ωB97M-V/C-PCM//B3LYP-D4 with no outer waters and a literature proton hydration energy predicts that the half-reaction [WOF5]⁻(aq) + e⁻ ⇌ [WOF5]²⁻(aq) (remark: the same calculation in ωB97M-V/SMD missed its lab check) has a standard reduction potential on the SHE scale of -0.28 V.
ωB97M-V/SMD//B3LYP-D4 with no outer waters gives the 2-electron reduction of aqueous [SbOF3(OH)2]²⁻, with uptake of 2 H⁺, to [SbF3(OH)2]²⁻ and H2O (remark: this method missed its lab check; the method's mean absolute error on like measurements is 0.49 V) a standard reduction potential on the SHE scale of 0.51 V.
PBE0-D3(BJ)/SMD//B3LYP-D4 with 12 explicit outer waters predicts that the reduction half-reaction of [VOCl2(OH)(H2O)]⁻ in aqueous solution, [VOCl2(OH)(H2O)]⁻ + H2O + H⁺ + e⁻ → [VCl2(OH)2(H2O)2]⁻ (remark: the method's mean absolute error on like measurements is 0.19 V) has a standard reduction potential on the SHE scale of 0.47 V.
PBE0-D3(BJ)/SMD//B3LYP-D4 with no outer waters and a literature proton hydration energy predicts that the aqueous half-reaction [TiCl3(OH)(H2O)2] + e⁻ ⇌ [TiCl3(OH)(H2O)2]⁻ (remark: the same calculation in ωB97M-V/SMD missed its lab check; the method's mean absolute error on like measurements is 0.38 V) has a standard reduction potential on the SHE scale of -0.02 V.
ωB97M-V/C-PCM//B3LYP-D4 with no outer waters predicts that the reduction half-reaction [WOF4(H2O)] + H⁺ + e⁻ ⇌ [WF4(OH)(H2O)] in aqueous solution (remark: the same calculation in ωB97M-V/SMD missed its lab check) has a standard reduction potential on the SHE scale of -0.53 V.
ωB97M-V/SMD//B3LYP-D4 with 12 explicit outer waters gives the reduction half-reaction [WOCl2(OH)(H2O)2] + H⁺ + e⁻ ⇌ [WCl2(OH)2(H2O)2] in aqueous solution (remark: the method's mean absolute error on like measurements is 0.19 V) a standard reduction potential on the SHE scale of -0.46 V.
ωB97M-V/SMD//B3LYP-D4 with no outer waters and a literature proton hydration energy predicts that the cathodic half-reaction [Cu(H2O2)(O2)(H2O)4]⁺ + e⁻ → [Cu(HO2)2(H2O)3] + H2O in aqueous medium (ligand, in any protonation state: peroxide) (remark: this method missed its lab check; the method's mean absolute error on like measurements is 0.49 V; a ligand is largely a radical, so the oxidation state is only formal) has a standard reduction potential on the SHE scale of 0.71 V.
r²SCAN-D4/SMD//B3LYP-D4 with 12 explicit outer waters gives the aqueous half-reaction [Cu(H2PO2)(H2O)5]⁺ + e⁻ → [Cu(H2PO2)(H2O)2] + 3 H2O (ligand, in any protonation state: hypophosphite) (remark: the method's mean absolute error on like measurements is 0.30 V) a standard reduction potential on the SHE scale of 0.05 V.
ωB97M-V/SMD//B3LYP-D4 with no outer waters and a literature proton hydration energy gives the aqueous half-reaction [Cu(C3H5O3)(H2O)4]⁺ + e⁻ ⇌ [Cu(C3H5O3)(H2O)2] + 2 H2O (ligand, in any protonation state: L-lactate) (remark: this method missed its lab check; the method's mean absolute error on like measurements is 0.49 V) a standard reduction potential on the SHE scale of 0.54 V.